Simulation summary

Formula & System & Functional & Remark & Result \\
\hline
acetylacetone (enol) adsorbed on bare TiN(111), ending in Ti & non-dissociative adsorption, θ = 1.08 nm⁻² & r2SCAN+rVV10 & may include a change of the slab's magnetic state; the slab's magnetism is unchecked; the slab's magnetism is probably much exaggerated; at best metastable, as a reacted form is lower in r2SCAN+rVV10 & net Bader charge on the adsorbate -2.33 e; work function change on adsorption -1.06 eV; magnitude of the adsorbate's Hirshfeld spin moment 0.12 μB \\
cyclo[C(CHCH)CCHCHCHCH] adsorbed on Ru(10-15) & - & rev-vdW-DF2 & - & net Bader charge on the adsorbate -1.11 e; work function change on adsorption (one adsorbate per 1.35 nm²) -0.53 eV; highest harmonic wavenumber of the adsorbate 3090 cm-1 \\
ZrCl4 adsorbed on β-Si3N4(0001) with 6.0 OH and 6.0 NH per nm² & coverage 0.67 per nm², intact & r2SCAN+rVV10 & the surface is metastable, as it has a lower form; a bond of the surface opens & net Bader charge on the adsorbate -0.14 e; vacuum level shift on adsorption 0.43 eV \\
WOCl4 adsorbed on bare Ir(111) & coverage 0.98 per nm², intact & r2SCAN+rVV10 & partly dissociated, with a bond stretched by over 18%; at best metastable, as a reacted form is lower in r2SCAN+rVV10 & net Bader charge on the adsorbate -0.55 e; work function change on adsorption 0.09 eV \\
MoCp2 adsorbed on Mo/N-terminated β-Mo2N(001) & - & rev-vdW-DF2 & - & net Bader charge on the adsorbate -0.61 e; work function change on adsorption (one adsorbate per 1.62 nm²) -0.53 eV; highest harmonic wavenumber of the adsorbate 3156 cm-1 \\
BuNH2 adsorbed on amorphous HfO2 with 6.7 OH per nm² & non-dissociative adsorption, θ = 0.84 nm⁻² & r2SCAN+rVV10 & one small patch, and a learned potential made the glass & net Bader charge on the adsorbate 0.06 e; vacuum level shift on adsorption -0.36 eV \\
ruthenocene (RuCp2) on the adsorbate-free Mo(110) surface & non-dissociative adsorption, θ = 0.89 nm⁻² & r2SCAN+rVV10 & partly dissociated, with a bond stretched by over 18% & net Bader charge on the adsorbate -1.82 e; work function change on adsorption -1.11 eV \\
B2H6 adsorbed on bare Ge(100), with buckled dimers (p(2×2)) & coverage 0.78 per nm², intact & r2SCAN+rVV10 & at best metastable, as a reacted form is lower in r2SCAN+rVV10 & net Bader charge on the adsorbate 0.00 e; vacuum level shift on adsorption -0.21 eV \\